First-principles data

Within DFT-r2SCAN, TlMn3S5 [#2] is found to have a mean Bader atomic volume of thallium of 30.8 Å^3, a mean Bader atomic volume of manganese of 10.0 Å^3 and a mean Bader atomic volume of sulfur of 23.8 Å^3.
Within DFT-r2SCAN, FePd2Cu [I4/mmm] is found to have an on-site magnetic moment m_Fe of 3.46 μ_B, an on-site magnetic moment m_Pd of 0.30 μ_B and an on-site magnetic moment m_Cu of 0.05 μ_B.
Within r2SCAN+rVV10, Ir-193 Moessbauer spectrometry of NaIrH2Cl8 [#12] is found to have a δ(Ir) relative to metallic Ir of -0.31 mm/s.
Within DFT-r2SCAN, ordered Rb0.5K0.5AsO3 [#15] is found to have a hole eff. mass (3° from bc-plane normal) of 3.7 m0, a hole mass along the b-axis of 28 m0 and an effective mass of holes at 3° to the c-axis of 35 m0.
Within r2SCAN+rVV10 shifted to the HSE06 gap, YCl3 [#163] is found to have a refractive index perpendicular to the c axis at 589 nm of 1.77 and a nc(589 nm) of 1.73.
Sr2AgO2Cl [#166] was studied in r2SCAN shifted to the HSE06 gap, where its threshold energy for direct absorption of 1 per micrometer equals 4.43 eV, its theoretical absorption onset relative to the band gap equals 0.21 eV, its threshold energy for direct absorption of 10 per micrometer equals 4.48 eV, its direct-transition absorption coefficient α(589 nm) equals 0.00 per μm and its η_max of an ideal 0.5 μm thick solar cell (direct transitions only) equals 0.0 %.
Na7O2(PO4) [#72] was studied in DFT-r2SCAN, where its energy offset between the first and second valence bands equals 0.00 eV.
Co2As2O5 [#2] was studied in r2SCAN+U, where its electron effective mass along [100] equals 10 m0.
HfTiCoIn [#99] was studied in DFT-r2SCAN, where its on-site magnetic moment m_Hf equals 0.04 μ_B, its on-site magnetic moment m_Ti equals 0.36 μ_B and its on-site magnetic moment m_Co equals 1.64 μ_B.
Within r2SCAN+rVV10, K3IBr2 [P-3m1] is found to have a dNN(K–Br) of 3.29 angstrom and a dNN(K–I) of 3.46 angstrom.
NaNbF5 [C2/c] was studied in DFT-HSE06, where its theoretical band gap Eg equals 2.2 eV.
Within r2SCAN+U, Ba2MnF6 [#164] is found to have a band gap pressure coefficient of 40.8 meV/GPa, a theoretical band-gap deformation potential dE_g/d ln V of -3.06 eV, a theoretical rate of change of the minimum vertical gap with the natural logarithm of volume of -3.07 eV, a logarithmic derivative of the magnetic moment with respect to volume of 0.00 and a bulk modulus of elasticity of 75.0 GPa.
Within DFT-r2SCAN, V6W2Al [C2/m] is found to have a smallest vanadium–vanadium separation d_min of 2.54 angstrom, a dNN(V–W) of 2.60 angstrom and a dNN(V–Al) of 2.67 angstrom.
Within DFT-r2SCAN, Ti5NbPt2 [#115] is found to have a CIE 1976 lightness of 84, a CIELAB a* of -2, a CIELAB b* of 7 and a chroma in the CIE L*a*b* colour space of 7.
La3InC [#221] was studied in DFT-r2SCAN, where its electric field gradient Vzz at La equals -31.8 ×10²¹ V/m², its EFG asymmetry parameter η at the La site equals 0.00, its La quadrupolar coupling constant CQ (absolute value) equals 158 MHz, its highest ν_NQR(La) equals 33.9 MHz, its electric field gradient Vzz at In equals 0.00 ×10²¹ V/m² and its electric field gradient Vzz at C equals 0.00 ×10²¹ V/m².
Within DFT-r2SCAN, ZrZn8 [#139] is found to have an interband ε2 at 0.5 eV of 54, an interband ε2 at 0.75 eV of 35, an interband ε2 at 1 eV of 37, an interband ε2 at 1.25 eV of 47, an interband ε2 at 1.5 eV of 37 and an interband ε2 at 2 eV of 29.
Hf3NiRu2 [#123] was studied in DFT-r2SCAN, where its enthalpy of formation equals -0.7 eV atom⁻¹.
La3Mg7Al4 [#12] was studied in DFT-r2SCAN, where its ρλ product along the least favorable axis equals 51.0 ×10⁻¹⁶ Ω m².
CeAuSn [P63/mmc] was studied in DFT-r2SCAN, where its number of 5s electrons per tin atom in filled states equals 1.4, its tin 5s band centre (filled states only, Fermi level at zero) equals -7.77 eV, its number of 5p electrons per tin atom in filled states equals 3.2 and its tin 5p band centre (filled states only, Fermi level at zero) equals -2.43 eV.
Cs3Au2Br11 [#14] was studied in r2SCAN+rVV10, where its enthalpy of formation equals -0.9 eV atom⁻¹.
Cu5Sn2Te7 [C2] was studied in r2SCAN+rVV10, where its ωp equals 2.34 eV, its square root of the mean-square Fermi velocity equals 4.60 ×10⁵ m/s, its product of resistivity and mean free path equals 43.9 ×10⁻¹⁶ Ω m², its ħω_p,min equals 2.08 eV, its largest principal plasma frequency equals 2.47 eV and its ρλ product along the best axis equals 39.4 ×10⁻¹⁶ Ω m².
Within r2SCAN+rVV10 shifted to the HSE06 gap, MgPtCl6 [#12] is found to have a refractive index extrapolated to infinite wavelength of 2.10, an electronic contribution to the dielectric constant of 4.40, an index of refraction n for 589 nm light of 2.22, a zero-frequency electronic birefringence Δn(0) of 0.085, a Δn(589 nm) of 0.107 and a threshold energy for direct absorption of 1 per micrometer of 3.05 eV.
Rb2CdI2Cl2 [#139] was studied in r2SCAN shifted to the HSE06 gap + SOC, where its refractive index perpendicular to the c axis at 589 nm equals 1.84 and its nc(589 nm) equals 1.95.
Within r2SCAN + SOC, RbPbI3 [#62] is found to have a spin-splitting energy ΔE (VB) of 0.00 meV, a valence-band spin-splitting constant of 0.00 eV Å, a spin splitting ΔCB of 0.00 meV and a conduction band spin splitting parameter αc of 0.00 eV Å.